Calculated properties

Si, S$_\text{Si}$, charge +1, spin 1/2, about C3v symmetry, nucleus: Si with 4 Si at 2.35 to 2.37 Å, 3.77 Å from the atom with the most spin, mean of 6 alike / PBEsol on HSE06 geometries / net spin on the atom (in its Voronoi cell) 0.010 electrons
β-Ga$_2$O$_3$ [C2/m], V$_\text{Ga}$, charge 0, spin 1/2, on the Ga site with 4 O at a mean 1.84 Å, about C1 symmetry, nucleus: Ga with 6 O at 1.92 to 2.20 Å, 2.2 Å from the atom with the most spin / HSE06 (remark: this charge is never the stable one) / net spin on the atom (in its Voronoi cell) -0.001 electrons / net s spin on the atom (in its PAW sphere) -0.001 electrons / net p spin on the atom (in its PAW sphere) -0.002 electrons / net d spin on the atom (in its PAW sphere) 0.001 electrons
Si$_2$N$_2$O [Cmc2$_1$], (V$_\text{O}$ + N$_\text{O}$) complex, charge +2, spin 1/2, about Cs symmetry, nucleus: Si with 4 N at 1.68 to 1.75 Å, 1.68 Å from the atom with the most spin, mean of 2 alike / HSE06 / net spin on the atom (in its Voronoi cell) 0.001 electrons / net s spin on the atom (in its PAW sphere) -0.004 electrons / net p spin on the atom (in its PAW sphere) -0.009 electrons / net d spin on the atom (in its PAW sphere) 0.007 electrons
zincblende Si$_{0.5}$Ge$_{0.5}$ [F-43m], Fe$_\text{i}$, an ordered alloy, charge +1, spin 3/2, about C3v symmetry, nucleus: Ge with 4 Si at 2.40 to 2.44 Å and 1 Fe at 2.84 Å, 2.84 Å from the atom with the most spin, mean of 3 alike / DD-PBE0 on HSE06 geometries / net spin on the atom (in its Voronoi cell) -0.013 electrons
rutile SnO2 [P42/mnm], vacancy of Sn next to interstitial H, charge -2, spin 1/2, about C1 symmetry, nucleus: Sn with 6 O at 2.02 to 2.07 Å, 2.07 Å from the atom with the most spin / HSE06 / net spin on the atom (in its Voronoi cell) -0.007 electrons / net s spin on the atom (in its PAW sphere) -0.005 electrons / net p spin on the atom (in its PAW sphere) -0.008 electrons / net d spin on the atom (in its PAW sphere) -0.001 electrons / net f spin on the atom (in its PAW sphere) 0.003 electrons
beta-Si3N4 [P63/m], C on N's site, charge 0, spin 1/2, on the N site with 3 Si at a mean 1.73 Å, about C3h symmetry, nucleus: Si with 4 N at 1.73 to 1.74 Å, 3.38 Å from the atom with the most spin, mean of 6 alike / r2SCAN on HSE06 geometries / net spin on the atom (in its Voronoi cell) 0.000 electrons
4H-SiC [P6$_3$mc], (B$_\text{Si}$ + B$_\text{C}$) complex, 4H polytype, charge -1, spin 1/2, on the hexagonal site of Si and the quasi-cubic site of C, about Cs symmetry, nucleus: Si with 4 C at 1.88 to 1.90 Å, 4.65 Å from the atom with the most spin, mean of 2 alike / r2SCAN on HSE06 geometries / net spin on the atom (in its Voronoi cell) 0.020 electrons
monoclinic HfO$_2$ [P2$_1$/c], (N$_\text{O}$ + N$_\text{O}$) complex, charge +3, spin 1/2, on the O site with 3 Hf at a mean 2.08 Å and the O site with 3 Hf at a mean 2.08 Å, about C1 symmetry, nucleus: Hf with 5 O at 2.00 to 2.11 Å and 2 N at 2.28 to 2.33 Å, 2.28 Å from the atom with the most spin / DD-PBE0 on HSE06 geometries / net spin on the atom (in its Voronoi cell) 0.066 electrons